First-principles data

According to r2SCAN, Ca2USb2O10 (C2/m) has a cell volume per atom of 14.0 Å3/atom.